DFT results

Compound  Symmetry  System  Theory  Remark  Result
m-HfO2  -  complex of a hydrogen interstitial and the oxygen self-interstitial, total magnetization (μB): 1 for q = +2, 0 for q = +1, metastable minimum for q = +2  DD-r2SCAN  the pair isn't bound at some charges; one charge is only metastable; the host also self-traps holes; such values missed their lab check  vertical photoionization energy for hole emission from charge state +2 1.85 eV
bixbyite In2O3  Ia-3, no. 206  tellurium replacing oxygen, total magnetization (μB): 0 for q = +6, 1 for q = +5, metastable minimum for q = +6  HISS  it has rearranged away from the named sites; a lower state was found; one charge is never the lowest (negative U); an unsure charge correction; such values missed their lab check  vertical defect-to-conduction-band transition energy, initial charge +5 3.44 eV